Computed values

- non-crystalline In2O3, O atom (bonded to 4 In; 3.75 Å from the defect) at interstitial H (charge -1; as H on metal; nearest metals In at 1.9 Å, In at 2.0 Å, In at 2.9 Å, In at 3.3 Å and In at 3.4 Å): HSE06 on r2SCAN geometries (remark: such values missed their lab check; a learned potential made the glass; the structure isn't a minimum in HSE06; usually not the lowest form at this charge) C_Q(¹⁷O) 2.08 MHz
- amorphous In-Ga-Zn-O (In:Ga:Zn = 4:1:1), O atom (bonded to 2 Ga and 1 Zn; 3.83 Å from the defect) at interstitial H (charge -1; as a hydroxyl; nearest metals Zn at 2.3 Å, In at 2.6 Å, In at 2.6 Å, Zn at 2.9 Å and In at 3.0 Å): LAK on r2SCAN geometries (remark: such values missed their lab check; a learned potential made the glass; it may ionize in a larger cell; metals trap two of the electrons, and in HSE06 such forms are almost never as stable as charge +1) C_Q(¹⁷O) 5.59 MHz
- amorphous In-Ga-Zn oxide (In:Ga:Zn = 1:4:1), O atom (bonded to 2 Ga and 1 Zn; 3.19 Å from the defect) at an O vacancy holding one H (charge -1; as H on metal; the missing O was bonded to 3 Ga and 1 Zn; nearest metals Ga at 1.5 Å, Ga at 1.8 Å, Zn at 2.2 Å, Ga at 2.4 Å and Zn at 3.4 Å): LAK on r2SCAN geometries (remark: such values missed their lab check; a learned potential made the glass; it may ionize in a larger cell; metals trap two of the electrons, and in HSE06 such forms are almost never as stable as charge +1) C_Q(¹⁷O) 3.77 MHz
- amorphous In-Ga-Zn oxide (In:Ga:Zn = 1:2:1), O atom (bonded to 2 In, 1 Ga and 1 Zn at 1.87 to 2.50 Å), defect-free, quenched sample 6: r²SCAN (remark: such values missed their lab check; a learned potential made the glass; the sign means little, as η is near 1) C_Q(¹⁷O) 2.52 MHz, electric field gradient asymmetry parameter 1